First-principles data

formula	space group	method	energy of formation [eV/atom]
SrMgSn	Pnma	r²SCAN	-0.67
cubic Ba2SnSbO6	Fm-3m	r²SCAN	-2.31
tetragonal Hf2Ru5GeB2	P4/mbm	r²SCAN	-0.72
hexagonal TlGe3TaO9	P-6c2	r²SCAN	-2.05